Formula	Case	Theory	Result
BBr₃ + AlI₃ → BBr₂I + AlBrI₂ ligand-exchange transition state in the gas phase	step 2 of 2 on the singlet surface	ωB97X-D3(BJ)	length of the B–Br bond that is cleaved in the reaction 2.71 Å; Mayer bond order (MBO) of the B–Br bond cleaved during the reaction 0.28; length of the Al–I bond that is cleaved in the reaction 2.69 Å; Mayer bond order (MBO) of the Al–I bond cleaved during the reaction 0.60; B–I distance (bond formed in the reaction) 2.20 Å; B–I Mayer BO (bond made in the reaction) 1.00
gas-phase BBr₃ + Al(CH₃)₂Cl ligand-exchange product complex before dissociation into BBr₂Cl and Al(CH₃)₂Br	spin multiplicity 1	ωB97X-D3(BJ)	length of the B–Br bond that is cleaved in the reaction 2.11 Å; Mayer bond order (MBO) of the B–Br bond cleaved during the reaction 0.84; length of the Al–Cl bond that is cleaved in the reaction 3.98 Å; Mayer bond order (MBO) of the Al–Cl bond cleaved during the reaction 0.00; B–Cl distance (bond formed in the reaction) 1.78 Å; B–Cl Mayer BO (bond made in the reaction) 1.29